Simulation summary

- P_Ni in NiSi(111) (Ni/Si-terminated, site depth 1.7 Å), P relaxes to an off-site position, axes chosen so that b < a < c: rev-vdW-DF2 (remark: a host atom moved far off its site; metastable, as the impurity lies over 1 eV lower away from the site) height of the phosphorus atom over the uppermost atoms of the pristine surface -0.24 angstrom, distance of P from the ideal lattice position 1.68 angstrom, distance between P and the closest Ni atom 2.24 angstrom, distance between P and the closest Si atom 2.27 angstrom, Bader charge of the phosphorus atom -0.75 e, maximal displacement magnitude among host atoms 1.38 angstrom
- 180° (010) wall between ferroelectric domains of Pca21 orthorhombic Hf0.929Si0.071O2, phase flip of the tetragonal pattern, polar layers coincident across the wall, Pbca-like local stacking, a single random decoration of 168 lattice sites: r2SCAN+rVV10 a-axis lattice constant of the single-domain state 5.273 angstrom, lattice constant b (of a single domain) 4.994 Å, cell length c (monodomain) 5.014 angstrom
- perovskite SrTiO3/CaZrO3 (111) superlattice, 1 and 1 cation planes in turn, stress-free, space group Pc, pseudocubic axes a ≤ b ≤ c: DFT (PBEsol) (remark: the same calculation in r2SCAN+rVV10 missed its lab check; the cell is polar, so this may be a frozen ferroelectric's response; omits the quantum motion that keeps real SrTiO3 non-polar) soft-mode frequency (E ∥ a) 112 cm-1, soft-mode frequency (E ∥ b) 163 cm-1, ω_soft (E ∥ c) 163 cm-1, ratio of the soft-mode dielectric strength to the ionic permittivity along a 0.11, soft-mode share of the b-axis lattice permittivity 0.10, Δε_soft/ε_ion along c 0.10
- H–Si(110) (every top-layer Si singly H-terminated), reaction Si-H* + PH2(tBu) → Si-PH2* + isobutane (PH2(tBu) = (tert-butyl)phosphine), 1.25 nm² supercell: HSE06-D3(BJ)//r2SCAN+rVV10 (remark: not checked against measurements) overall energy change of reaction from isolated reactants to isolated products -0.81 eV
- product-side complex on the gas-phase pathway from SiCl3(CH2CH2CH3) + Si(O)(OSiH3)3 to SiCl3(CH2CH2CH2) + Si(OH)(OSiH3)3, doublet; second reactant: a molecular model of a non-bridging oxygen, which is an Si-O radical; surface modeled: silica: ωB97X-D3(BJ) entropy minus the summed entropies of the isolated reactants, all at 1 bar and 298 K -193.8 J/(mol K), Σq_Hirshfeld (atoms of reactant 1) 0.28 e, net spin population on the first reactant fragment 0.96
- Hf (single atom) / free-standing 1L h-BN with tetravacancy (1 B + 3 adjacent atoms missing): RPBE on r2SCAN+rVV10 geometries (remark: the same calculation in r2SCAN+rVV10 missed its lab check) E_bind at the most favourable binding site, free-atom reference, positive when bound 2.90 eV, energy at the most stable site relative to an adatom on the pristine sheet -2.78 eV
- Sn(NMe2)4 adsorbed on bare rutile SnO2(110), adsorbed without dissociation, 0.78/nm²: HSE06-D3//r2SCAN+rVV10 (remark: not checked against measurements; depends on the slab's thickness) adsorption energy (negative if bound) -3.28 eV
- O-deficient site (V_O) with added F close to the a-SiO2/a-InGaZnO4 interface, in the amorphous InGaZnO4, 0.8 Å away from interface 1: r2SCAN meta-GGA (remark: one site in one model; a lower structure may be missing; includes a wider rearrangement of the stack; not checked against measurements) energy to release F to an interstitial site 3.8 Å into amorphous SiO2, Fermi level at the VBM of amorphous InGaZnO4 2.88 eV
- lone Co adatom on the bare (001) facet of tetragonal W2N (isotypic with β-Mo2N): rev-vdW-DF2 (remark: the adatom is metastable, as it's lower once it enters or rearranges the surface; the surface is metastable, as it has a lower form) shortest distance to an W atom at the most stable adsorption site 2.47 angstrom, had at the global-minimum site (zero at the clean surface's outermost atom) 0.99 angstrom, Bader partial charge at the energetically preferred site -0.38 e, absolute value of the Hirshfeld-projected spin moment on the adatom, most stable site 1.29 μB
- cyclo[CCH(O)CHCHCHCH]* + O* → cyclo[CCCH(O)CHCHCH]* + OH* on Rh(211): rev-vdW-DF2 (remark: this method missed its lab check) ETS − EIS, with the reactants adsorbed separately as the initial state 1.14 eV
- oxygen interstitial defect in amorphous In-Ga-Zn oxide of metal composition In:Ga:Zn = 1:1:4, where, in charge state 0, a peroxide bond joins an O lying 2.00 Å from Zn and 2.23 Å from In to an O lying 1.97 and 1.98 Å from two Zn atoms: HSE06 (relaxed in HSE06) (remark: a learned potential made the glass; not checked against measurements, and a related check on crystals missed; one site in one model; includes a lasting rearrangement of the glass; a lower form of another sort isn't counted) trap depth Ec − Et (0/-) 0.73 eV, trap depth Ec − Et (-/2-) 1.31 eV, trap level Et − Ev (0/-) 1.70 eV, trap level Et − Ev (-/2-) 1.12 eV
- SiCl(OH)2⁻ + Cl dissociation channel of electron attachment to an isolated SiCl2(OH)2 molecule: PBE0-D3(BJ)//ωB97X-D3(BJ) (remark: not checked against measurements) thermochemical threshold at 0 K 2.92 eV
- rutile TiO2–ZrO2 with (101) superlattice ordering, Pc phase at zero stress, repeating sequence of 1 and 1 cation layers: r2SCAN+rVV10 (remark: not checked against measurements) mean bond distance around Ti 1.948 angstrom, d_min of Ti bonds 1.873 angstrom, effective number of nearest neighbors around Ti 5.5, maximum displacement d_max of Ti from its ideal site 0.15 angstrom, mean bond distance around Zr 2.090 angstrom, d_min of Zr bonds 2.075 angstrom
- gas-phase formation of CuH and AlH2Cl from CuCl and AlH3 via ligand exchange: PBE0-D3(BJ)//ωB97X-D3(BJ) (remark: not checked against measurements) enthalpy change of the reaction at 298 K -45.1 kJ/mol
- dissociative electron capture by gaseous ZrHF2 to give ZrHF + F⁻: PBE0-D3(BJ)//ωB97X-D3(BJ) (remark: not checked against measurements) thermochemical threshold at 0 K 3.54 eV
- bare monoclinic HfO2(-111) substrate, ordered monolayer of the carboxylic acid C5H10O2 (R-COOH → RCOO* + H*, R = butyl, H* on a surface anion), 4.58 × 10¹⁴ molecules/cm², 2 per cell: r2SCAN+rVV10 on rev-vdW-DF2 geometries (remark: this kind of calculation missed its lab check; such changes were mostly too negative) work function change upon coating (vacuum level shift, no band bending) -1.54 eV